Simulation summary

Task: estimate the r²SCAN result for an atomically thin sheet of Mo1 S1 Te1 [Cm] (3L) (remark: doubtful).
Answer: IP 4.98 eV

Q: What does r²SCAN give for a substitutional cadmium impurity at the indium site (site 2 of 2) in As5 Ga3 In2 [Cm] (site fraction 1/6)?
A: The theoretical occupied-unoccupied gap is 0.000 eV.

Q: What does SevenNet-l3i5 (machine-learned potential) give for Lu4IrCuZn2 [R-3m]?
A: The lowest optical phonon frequency at Γ (imaginary shown as negative) is 45.40 cm^-1.

Q: What does r²SCAN give for S2 Se2 Ta1 W1 [P-6m2] (remark: doubtful: it includes the strain energy of another functional's geometry)?
A: The formation energy per atom is -0.91 eV atom⁻¹.